Calculated properties

When Sc₃CoIn₂ [P4/mmm] is calculated with LDA, the volume is 18.5 Å3/atom.